Computed values

r2SCAN+rVV10//rev-vdW-DF2 gives an adlayer of chd on Al/Ru-terminated RuAl(110) (1.77 nm² cell, chd: 1,3-cyclohexadiene) (remark: not checked against measurements; the slab's lower magnetic state isn't used) a mean adsorption energy per adsorbate (negative if bound) (0.6 per nm²) of -2.30 eV, a mean adsorption energy per adsorbate (negative if bound) (1.1 per nm²) of -2.35 eV, a mean adsorption energy per adsorbate (negative if bound) (1.7 per nm²) of -2.34 eV, a mean adsorption energy per adsorbate (negative if bound) (2.3 per nm²) of -2.36 eV, a mean adsorption energy per adsorbate (negative if bound) (3.4 per nm²) of -1.73 eV and a mean adsorption energy per adsorbate (negative if bound) (3.9 per nm²) of -1.53 eV. rev-vdW-DF2 gives an adlayer of AlF on Ir(100) (1.19 nm² cell) (remark: not checked against measurements) a mean adsorption energy per adsorbate (negative if bound) (0.8 per nm²) of -4.01 eV, a mean adsorption energy per adsorbate (negative if bound) (3.4 per nm²) of -4.22 eV, a mean adsorption energy per adsorbate (negative if bound) (6.7 per nm²) of -4.23 eV, a mean adsorption energy per adsorbate (negative if bound) (8.4 per nm²) of -4.15 eV, a mean adsorption energy per adsorbate (negative if bound) (10.1 per nm²) of -4.05 eV and a mean adsorption energy per adsorbate (negative if bound) (11.8 per nm²) of -3.90 eV.